## amorphous In<sub>2</sub>O<sub>3</sub> containing an H_i defect
HSE06 (relaxed in HSE06) results
remark: a learned potential made the glass; the activation energy is too high, to judge by measurements
std. dev. over samples of the long-range hopping barrier from the deepest site, charge +1: 0.08 eV

## V_O defect in amorphous InGaZnO<sub>4</sub> with a low density of 4.75 g/cm³
HISS results
remark: a learned potential made the glass; not checked against measurements
std. dev. over samples of the long-range hopping barrier from the deepest site, charge +2: 0.20 eV

## hydrogen interstitial (H_i) in amorphous In-Zn oxide with In:Zn = 1:5
DD-PBE0 results
remark: a learned potential made the glass; the activation energy is too high, to judge by measurements
std. dev. over samples of the long-range hopping barrier from the deepest site, charge +1: 0.12 eV

## interstitial hydrogen in amorphous indium gallium zinc oxide (In:Ga:Zn = 3:2:1)
HSE06 results
remark: a learned potential made the glass; the activation energy is too high, to judge by measurements
std. dev. over samples of the long-range hopping barrier from the deepest site, charge +1: 0.17 eV

## interstitial hydrogen in amorphous indium gallium zinc oxide (In:Ga:Zn = 5:1:3)
DD-PBE0 results
remark: a learned potential made the glass; the activation energy is too high, to judge by measurements
std. dev. over samples of the long-range hopping barrier from the deepest site, charge +1: 0.15 eV

## O-site vacancy in amorphous quaternary In–Ga–Zn–O, In:Ga:Zn = 3:1:1
DD-PBE0 results
remark: a learned potential made the glass; not checked against measurements
std. dev. over samples of the long-range hopping barrier from the deepest site, charge +2: 0.35 eV

## interstitial hydrogen in amorphous indium gallium zinc oxide (In:Ga:Zn = 1:3:6)
r²SCAN results
remark: a learned potential made the glass; the activation energy is too high, to judge by measurements
std. dev. over samples of the long-range hopping barrier from the deepest site, charge +1: 0.10 eV

## interstitial hydrogen in amorphous indium gallium zinc oxide (In:Ga:Zn = 1:1:2)
HSE06 (relaxed in HSE06) results
remark: a learned potential made the glass; the activation energy is too high, to judge by measurements
std. dev. over samples of the long-range hopping barrier from the deepest site, charge +1: 0.16 eV

## oxygen vacancy (V_O) in a-Ga<sub>2</sub>O<sub>3</sub>
HISS results
remark: a learned potential made the glass; not checked against measurements
std. dev. over samples of the long-range hopping barrier from the deepest site, charge +2: 0.31 eV

## O-site vacancy in 5:1 Ga:Zn amorphous oxide (cation atomic ratio)
HSE06 (relaxed in HSE06) results
remark: a learned potential made the glass; not checked against measurements
std. dev. over samples of the long-range hopping barrier from the deepest site, charge +2: 0.24 eV

## O-site vacancy in 1:1 In:Zn amorphous oxide (cation atomic ratio)
HISS results
remark: a learned potential made the glass; not checked against measurements
std. dev. over samples of the long-range hopping barrier from the deepest site, charge +2: 0.15 eV

## hydrogen interstitial (H_i) in amorphous In-Zn oxide with In:Zn = 5:1
HSE06 (relaxed in HSE06) results
remark: a learned potential made the glass; the activation energy is too high, to judge by measurements
std. dev. over samples of the long-range hopping barrier from the deepest site, charge +1: 0.13 eV

## interstitial H in amorphous In-Ga oxide (In:Ga = 2:1)
DD-PBE0 results
remark: a learned potential made the glass; the activation energy is too high, to judge by measurements
std. dev. over samples of the long-range hopping barrier from the deepest site, charge +1: 0.12 eV

## hydrogen interstitial (H_i) in amorphous In-Zn oxide with In:Zn = 1:2
HISS results
remark: a learned potential made the glass; the activation energy is too high, to judge by measurements
std. dev. over samples of the long-range hopping barrier from the deepest site, charge +1: 0.09 eV

## hydrogen interstitial (H_i) in amorphous In-Ga oxide with In:Ga = 1:2
DD-PBE0 results
remark: a learned potential made the glass; the activation energy is too high, to judge by measurements
std. dev. over samples of the long-range hopping barrier from the deepest site, charge +1: 0.21 eV

## interstitial H in amorphous In-Ga-Zn oxide (In:Ga:Zn = 5:1:6)
DD-PBE0 results
remark: a learned potential made the glass; the activation energy is too high, to judge by measurements
std. dev. over samples of the long-range hopping barrier from the deepest site, charge +1: 0.08 eV

## O-site vacancy in 1:1 In:Ga amorphous oxide (cation atomic ratio)
HISS results
remark: a learned potential made the glass; not checked against measurements
std. dev. over samples of the long-range hopping barrier from the deepest site, charge +2: 0.34 eV

## interstitial hydrogen in amorphous indium gallium zinc oxide (In:Ga:Zn = 2:3:1)
HSE06 (relaxed in HSE06) results
remark: a learned potential made the glass; the activation energy is too high, to judge by measurements
std. dev. over samples of the long-range hopping barrier from the deepest site, charge +1: 0.10 eV

## O-site vacancy in amorphous quaternary In–Ga–Zn–O, In:Ga:Zn = 1:4:1
HSE06 results
remark: a learned potential made the glass; not checked against measurements
std. dev. over samples of the long-range hopping barrier from the deepest site, charge +2: 0.35 eV

## O-site vacancy in amorphous quaternary In–Ga–Zn–O, In:Ga:Zn = 1:2:1
HISS results
remark: a learned potential made the glass; not checked against measurements
std. dev. over samples of the long-range hopping barrier from the deepest site, charge +2: 0.23 eV

## O-site vacancy in 1:2 Ga:Zn amorphous oxide (cation atomic ratio)
HISS results
remark: a learned potential made the glass; not checked against measurements
std. dev. over samples of the long-range hopping barrier from the deepest site, charge +2: 0.33 eV

## O-site vacancy in amorphous quaternary In–Ga–Zn–O, In:Ga:Zn = 1:3:2
HSE06 (relaxed in HSE06) results
remark: a learned potential made the glass; not checked against measurements
std. dev. over samples of the long-range hopping barrier from the deepest site, charge +2: 0.20 eV

## interstitial hydrogen in amorphous indium gallium zinc oxide (In:Ga:Zn = 4:2:3)
DD-PBE0 results
remark: a learned potential made the glass; the activation energy is too high, to judge by measurements
std. dev. over samples of the long-range hopping barrier from the deepest site, charge +1: 0.20 eV

## O-site vacancy in 1:1 Ga:Zn amorphous oxide (cation atomic ratio)
DD-PBE0 results
remark: a learned potential made the glass; not checked against measurements
std. dev. over samples of the long-range hopping barrier from the deepest site, charge +2: 0.24 eV